Relaxed structures from a DFT study of interstitial H near the interface of HfO2 on GaN(0001)

They can include metastable forms and reference structures, such as a clean host or a free molecule. Learned potentials proposed many of the starting structures, and made any amorphous part.

A periodic cell (Ga150H9Hf72N150O146, charge +1), relaxed in HSE06:
527
Lattice="11.037 11.47 0 -11.92 11.47 0 0.3635 -0.1144 23.3649" pbc="T T T"
N -2.536 2.607 0.088
N 2.567 3.986 0.118
N -6.598 6.4 0.131
N 4.893 6.404 0.117
N 1.835 7.036 0.141
N -1.226 7.874 0.099
N -10.488 10.259 0.111
N -5.201 11.893 0.088
N 6.267 11.904 0.08
N -2.966 14.079 0.11
N -6.145 14.872 0.08
N 5.329 14.867 0.084
N 2.12 15.465 0.114
N 1.382 18.504 0.135
N -1.684 19.345 0.1
N 0.57 1.598 0.183
N -0.511 4.727 0.157
N -4.484 8.64 0.204
N 6.96 8.632 0.18
N -7.319 9.352 0.217
N 0.974 10.272 0.151
N 0.123 13.07 0.218
N -0.948 16.196 0.161
N -3.475 5.645 0.274
N 4.045 9.448 0.275
N -2.163 10.933 0.333
N 9.318 10.931 0.319
N -3.921 17.116 0.288
N -8.257 12.46 0.357
N 3.203 12.487 0.401
Ga 4.366 4.575 0.722
Ga 0.545 8.434 0.716
Ga -2.663 9.078 0.722
Ga 3.924 16.058 0.728
Ga 0.106 19.906 0.705
Ga -3.111 20.555 0.714
Ga -0.75 2.917 0.823
Ga -3.936 3.799 0.784
Ga 1.252 5.268 0.794
Ga -1.65 6.114 0.83
Ga -5.643 10.077 0.85
Ga 5.845 10.108 0.799
Ga -8.684 10.606 0.767
Ga -3.441 12.324 0.804
Ga 8.04 12.327 0.79
Ga -4.375 15.263 0.793
Ga 0.812 16.745 0.803
Ga -2.092 17.578 0.834
Ga 3.534 7.591 0.875
Ga 2.674 10.717 0.924
Ga -6.532 13.11 0.86
Ga 4.94 13.123 0.871
Ga -9.677 13.68 0.902
Ga 1.783 13.715 0.924
Ga -1.19 14.391 0.851
Ga 3.098 19.088 0.896
Ga -4.852 6.867 0.95
Ga -11.819 11.395 0.98
Ga -0.37 11.405 1.006
Ga -5.297 18.324 0.978
N 4.436 4.591 2.719
N 0.507 8.406 2.718
N -2.602 9.143 2.725
N 5.795 9.981 2.75
N 8.014 12.238 2.75
N 3.994 16.055 2.725
N 0.059 19.872 2.705
N -3.059 20.614 2.71
N -0.808 3.009 2.79
N -3.91 3.823 2.755
N 1.351 5.331 2.76
N -1.708 6.109 2.783
N 3.575 7.647 2.796
N -5.659 9.984 2.8
N -8.756 10.677 2.756
N 2.704 10.697 2.843
N -3.46 12.242 2.763
N -6.547 13.023 2.794
N 4.927 13.024 2.804
N -9.658 13.737 2.833
N -1.25 14.485 2.811
N -4.353 15.295 2.762
N 0.906 16.801 2.766
N -2.152 17.58 2.785
N 3.125 19.101 2.821
N -4.821 6.864 2.852
N 6.655 6.867 2.863
N -0.391 11.427 2.903
N 1.815 13.748 2.855
N -0.826 22.892 2.876
Ga -2.584 2.543 3.41
Ga 2.687 4.069 3.401
Ga -0.4 4.809 3.411
Ga -3.465 5.597 3.432
Ga 4.873 6.347 3.433
Ga 1.79 7.116 3.398
Ga -1.264 7.9 3.388
Ga -4.353 8.673 3.414
Ga 7.113 8.683 3.408
Ga -7.429 9.427 3.405
Ga 4.045 9.43 3.428
Ga -10.504 10.149 3.421
Ga -2.185 10.918 3.425
Ga 9.301 10.92 3.406
Ga 6.255 11.749 3.417
Ga -5.219 11.753 3.43
Ga -8.315 12.458 3.405
Ga 3.162 12.491 3.447
Ga -3.027 14.014 3.422
Ga -6.133 14.815 3.396
Ga 5.35 14.819 3.399
Ga 2.246 15.551 3.417
Ga -0.841 16.284 3.423
Ga -3.904 17.064 3.439
Ga 4.439 17.816 3.431
Ga 1.345 18.587 3.403
Ga -1.708 19.375 3.38
Ga 0.498 1.754 3.461
Ga 0.945 10.146 3.467
Ga 0.052 13.229 3.484
N -6.122 14.788 5.349
N -1.713 19.365 5.349
N 0.493 1.766 5.399
N 2.7 4.072 5.36
N -0.392 4.824 5.374
N -3.471 5.599 5.381
N 4.901 6.364 5.373
N 1.81 7.121 5.361
N -1.267 7.892 5.358
N -4.351 8.655 5.369
N 7.12 8.661 5.359
N -7.437 9.411 5.361
N 4.041 9.413 5.371
N 0.942 10.165 5.407
N -2.162 10.932 5.376
N 9.318 10.932 5.358
N -5.224 11.717 5.371
N 6.252 11.712 5.36
N -8.322 12.466 5.354
N 3.157 12.475 5.383
N 0.051 13.238 5.419
N -3.027 14.004 5.382
N 8.452 14.003 5.371
N 5.359 14.788 5.352
N 2.259 15.545 5.374
N -0.835 16.296 5.383
N -3.915 17.071 5.385
N 4.464 17.831 5.377
N 1.364 18.59 5.365
N 0.507 21.636 5.374
Ga 2.272 2.275 5.977
Ga -0.824 3.048 6.029
Ga 4.468 4.579 5.99
Ga 1.372 5.338 6.006
Ga -1.703 6.111 6.011
Ga -4.805 6.877 6.008
Ga 6.671 6.88 6.004
Ga 3.574 7.634 6.007
Ga 0.487 8.383 6.027
Ga -2.593 9.154 6.027
Ga 8.884 9.157 6.017
Ga -5.675 9.927 6
Ga 5.803 9.93 6.008
Ga -8.761 10.681 5.992
Ga 2.715 10.686 6.008
Ga -0.397 11.445 6.014
Ga 11.089 11.442 5.991
Ga -3.466 12.215 6.019
Ga 8.015 12.213 6.007
Ga -6.554 12.989 5.969
Ga 4.932 12.991 5.978
Ga 1.827 13.753 5.999
Ga -1.268 14.521 6.041
Ga -4.353 15.281 5.999
Ga 7.129 15.282 5.997
Ga 4.03 16.051 5.996
Ga 0.929 16.812 6.014
Ga -2.146 17.585 6.012
Ga 3.134 19.105 5.998
Ga 0.045 19.86 6.013
N 2.276 2.275 7.922
N 4.484 4.577 7.932
N -5.68 9.916 7.948
N -8.766 10.682 7.939
N 11.09 11.458 7.943
N -6.541 12.97 7.907
N 4.941 12.97 7.914
N 1.834 13.745 7.94
N -4.34 15.274 7.949
N 7.14 15.274 7.947
N 4.044 16.046 7.938
N -0.812 3.052 8.001
N 1.376 5.339 7.972
N -1.706 6.107 7.974
N -4.807 6.879 7.968
N 6.67 6.88 7.964
N 3.574 7.632 7.964
N 0.483 8.386 7.982
N -2.591 9.159 7.983
N 8.885 9.16 7.973
N 5.798 9.917 7.952
N 2.714 10.683 7.952
N -0.389 11.459 7.962
N -3.459 12.198 7.971
N 8.02 12.199 7.96
N -1.255 14.522 8.012
N 0.934 16.808 7.979
N -2.149 17.578 7.974
N 3.133 19.1 7.96
N 0.039 19.858 7.971
Ga 2.723 4.053 8.541
Ga -8.306 12.476 8.531
Ga 3.176 12.478 8.544
Ga -6.119 14.749 8.532
Ga 5.363 14.749 8.538
Ga 2.283 15.525 8.549
Ga 0.529 1.755 8.586
Ga -0.388 4.851 8.634
Ga -3.48 5.6 8.582
Ga 4.902 6.359 8.593
Ga 1.815 7.123 8.61
Ga -1.288 7.885 8.646
Ga -4.358 8.666 8.633
Ga 7.121 8.665 8.632
Ga -7.439 9.414 8.59
Ga 4.039 9.414 8.598
Ga 0.936 10.187 8.569
Ga -2.131 10.931 8.642
Ga 9.349 10.933 8.628
Ga -5.236 11.69 8.583
Ga 6.247 11.692 8.585
Ga 0.086 13.226 8.602
Ga -3.034 13.979 8.585
Ga 8.447 13.98 8.577
Ga -0.831 16.321 8.638
Ga -3.923 17.07 8.58
Ga 4.461 17.83 8.593
Ga 1.372 18.596 8.603
Ga -1.73 19.358 8.638
Ga 0.495 21.658 8.556
N 2.759 4.04 10.477
N -3.501 5.59 10.532
N -7.453 9.418 10.545
N 0.935 10.2 10.502
N -5.225 11.671 10.527
N 6.257 11.673 10.528
N -8.28 12.482 10.455
N 3.202 12.483 10.469
N 8.45 13.957 10.548
N -6.109 14.726 10.457
N 5.373 14.725 10.464
N 2.32 15.51 10.485
N -3.945 17.058 10.53
N 0.491 21.669 10.491
N 0.563 1.767 10.56
N -0.376 4.858 10.645
N 4.877 6.356 10.558
N 1.796 7.119 10.591
N -1.292 7.883 10.603
N -4.367 8.678 10.587
N 7.112 8.676 10.583
N 4.027 9.418 10.551
N -2.102 10.936 10.604
N 9.377 10.937 10.591
N 0.123 13.236 10.574
N -3.031 13.953 10.556
N -0.819 16.326 10.647
N 4.435 17.827 10.56
N 1.353 18.589 10.586
N -1.736 19.354 10.595
Ga -4.375 15.255 11.047
Ga 7.107 15.258 11.049
Ga 2.367 2.27 11.117
Ga -0.806 3.03 11.065
Ga 4.522 4.529 11.112
Ga 1.464 5.281 11.131
Ga -4.813 6.893 11.141
Ga 6.665 6.892 11.142
Ga 0.467 8.451 11.12
Ga -8.775 10.721 11.071
Ga 2.705 10.722 11.084
Ga 1.927 13.741 11.128
Ga -1.25 14.498 11.073
Ga 4.083 16 11.117
Ga 1.022 16.751 11.128
Ga 0.024 19.921 11.111
Ga 3.564 7.657 11.186
Ga 11.136 11.453 11.239
Ga -3.483 12.136 11.16
Ga 8.001 12.142 11.152
Ga -6.528 12.963 11.156
Ga 4.956 12.962 11.169
Ga 3.12 19.127 11.182
Ga -1.776 6.123 11.292
Ga -2.603 9.16 11.338
Ga 8.876 9.162 11.33
Ga -5.712 9.94 11.263
Ga 5.77 9.94 11.26
Ga -0.343 11.451 11.254
Ga -2.219 17.593 11.285
O -0.879 2.79 12.916
O 2.056 5.269 12.944
H -2.626 9.249 12.894
H 8.852 9.256 12.886
O -8.976 11.029 12.855
O 2.507 11.03 12.868
O -1.324 14.251 12.923
O -4.409 15.139 12.917
O 7.075 15.153 12.92
O -7.127 15.689 12.938
O 4.356 15.687 12.944
O 1.612 16.736 12.943
O 2.499 2.394 13.014
O -5.072 6.881 12.985
O 6.406 6.878 12.985
O 0.641 8.628 12.992
O -6.556 12.741 12.957
O 4.94 12.732 12.973
O 2.059 13.872 13.025
O 0.195 20.093 12.984
O 0.336 0.086 13.111
O -2.205 6.239 13.068
O 3.401 7.859 13.074
O -5.838 9.913 13.125
O 5.647 9.921 13.12
O -0.105 11.55 13.127
O -3.612 12.063 13.083
O 7.874 12.085 13.072
O -2.646 17.705 13.06
O 2.95 19.327 13.071
Hf 1.546 7.051 13.892
Hf -3.111 13.924 13.887
Hf 8.374 13.941 13.891
Hf 1.098 18.514 13.884
Hf 0.7 1.932 13.973
Hf 0.257 13.396 13.985
Hf -5.049 5.091 14.087
Hf -5.489 16.55 14.085
Hf -6.337 8.029 14.172
Hf 5.144 8.022 14.18
Hf -7.998 12.287 14.162
Hf 3.485 12.286 14.175
Hf 3.339 4.338 14.327
Hf -10.252 10.204 14.311
Hf 1.232 10.2 14.333
Hf 2.892 15.802 14.326
O 4.708 6.02 14.62
Hf -4.594 11.067 14.612
Hf 6.872 11.092 14.583
O 4.259 17.492 14.614
O -0.026 5.988 14.688
O -0.471 17.454 14.688
Hf -2.036 6.182 15.001
O -4.66 8.992 14.972
O 6.811 9.014 14.969
O -2.935 15.548 15.042
Hf -2.484 17.642 14.993
O -2.484 4.095 15.051
O -10.045 12.276 15.144
O 1.45 12.278 15.148
O 1.491 3.408 15.198
O -8.402 10.446 15.158
O 3.088 10.447 15.17
O 1.036 14.877 15.209
O -1.012 1.837 15.361
O 2.429 5.918 15.418
O -1.46 13.297 15.364
O -7.94 13.986 15.45
O 1.974 17.38 15.425
O 1.447 8.288 15.475
O -6.351 11.833 15.545
O -4.183 13.152 15.486
O 7.294 13.172 15.479
O 3.541 13.996 15.453
O -4.48 17.733 15.54
O 0.996 19.753 15.468
O -4.033 6.295 15.566
O 5.133 11.836 15.558
O -0.141 10.168 15.801
O -5.895 15.541 15.786
O 5.597 15.552 15.784
O -0.602 21.636 15.77
O -2.939 10.714 15.877
O 8.541 10.748 15.855
O -7.19 8.365 16.101
O 4.291 8.358 16.111
O -1.771 7.934 16.233
O -2.22 19.409 16.197
Hf 0.713 4.952 16.321
Hf 0.262 16.423 16.329
Hf 7.862 8.888 16.624
Hf -3.64 8.827 16.653
Hf -1.211 11.637 16.673
Hf 10.294 11.658 16.67
Hf -5.893 13.667 16.694
Hf 5.591 13.681 16.698
Hf -7.292 10.366 16.845
O -1.926 16.724 16.838
Hf -2.083 3.143 16.893
O -1.474 5.271 16.852
Hf 4.194 10.361 16.86
Hf -2.528 14.603 16.884
Hf 3.007 7.091 17.025
Hf -9.381 13.68 17.031
Hf 2.1 13.672 17.041
Hf 2.559 18.575 17.005
O -5.248 10.128 17.138
Hf -0.43 20.055 17.118
Hf 0.024 8.577 17.164
O 6.234 10.131 17.159
O 2.468 4.352 17.338
O 4.678 5.86 17.348
O 4.221 17.314 17.316
Hf -4.789 5.445 17.41
O 1.997 15.809 17.362
Hf -5.216 16.901 17.404
O 0.789 6.591 17.497
O 0.404 12.693 17.538
O 0.28 18.068 17.522
O 0.858 1.215 17.555
O -0.087 3.615 17.614
O -4.362 14.883 17.559
O 7.121 14.907 17.572
O -8.378 11.961 17.706
O 3.115 11.967 17.717
O -0.543 15.115 17.663
O 6.994 7.472 17.85
O 1.642 20.353 17.847
O -4.575 7.482 17.899
O 2.111 8.88 17.871
O -2.101 12.909 18.032
O 9.376 12.907 18.029
O -7.506 14.249 18.114
O 3.996 14.275 18.104
O -0.828 10.192 18.183
O -1.246 21.653 18.175
O -5.795 12.356 18.35
O 5.695 12.375 18.359
O 8.246 9.576 18.641
O -3.265 9.535 18.665
Hf 3.853 4.679 18.806
O -3.05 5.801 18.813
Hf 3.399 16.179 18.799
O -3.486 17.189 18.804
Hf -1.088 5.622 18.854
O -7.065 9.853 18.852
O 4.437 9.86 18.872
Hf -1.511 17.027 18.86
O 3.121 6.709 19.142
O -0.937 7.639 19.117
Hf -5.084 10.526 19.149
O 2.644 18.176 19.075
O -1.601 19.069 19.128
Hf 0.056 2.273 19.197
Hf 6.409 10.542 19.163
Hf -0.381 13.711 19.197
O -6.032 16.243 19.232
O 5.44 16.291 19.242
O 2.092 2.823 19.342
O 1.702 14.188 19.333
O -1.399 3.727 19.641
Hf -7.574 12.513 19.616
Hf 3.919 12.58 19.612
Hf -3.872 19.04 19.607
Hf -3.593 7.564 19.73
Hf -8.627 8.904 19.709
Hf 2.888 8.906 19.729
O -1.839 15.155 19.674
Hf -1.807 10.433 19.943
Hf 9.683 10.473 19.937
O -0.052 0.561 20.308
O -0.506 12.009 20.311
O 6.5 8.831 20.358
O -5.048 8.884 20.433
O -9.105 10.705 20.361
O 2.356 10.672 20.408
O -3.534 11.58 20.421
O 7.942 11.617 20.426
O -6.177 11.465 20.742
O -6.357 13.896 20.703
O 5.118 13.944 20.7
O 5.304 11.494 20.752
O 0.929 16.565 20.754
O 0.897 19.332 20.818
O 1.357 5.15 20.866
O 1.409 7.902 20.88
O 3.924 4.675 20.953
O -2.412 8.693 20.972
O 3.474 16.159 20.954
O -2.868 20.22 21.008
O -1.419 5.898 21.062
O -7.492 7.921 21.137
Hf -5.73 15.758 21.13
O -1.831 17.339 21.081
O -4.928 17.836 21.132
O -4.607 6.439 21.192
O 4.07 7.998 21.236
Hf 5.718 15.856 21.153
O -0.724 21.319 21.217
O 0.182 2.849 21.297
Hf -0.595 7.805 21.289
O -0.307 9.845 21.264
O -8.971 12.947 21.296
O 2.521 12.925 21.338
O -0.224 14.293 21.308
O -3.964 14.793 21.276
O 7.495 14.865 21.271
Hf -1.087 19.285 21.308
Hf 2.126 3.342 21.441
Hf 2.698 6.431 21.43
Hf 1.717 14.796 21.427
Hf 2.194 17.894 21.426
Hf -4.794 12.732 21.488
Hf 6.676 12.795 21.481
Hf -10.462 11.406 21.609
Hf 0.999 11.407 21.623
Hf -1.485 3.93 21.675
Hf -1.899 15.365 21.695
Hf 5.97 7.839 21.956
Hf -5.715 8.018 22.079
H -3.216 5.768 22.65
H 4.163 9.432 22.653
H -1.691 10.827 22.689
H 9.781 10.827 22.674
H 3.486 12.445 22.747
H -7.951 12.454 22.707
H -3.652 17.219 22.659
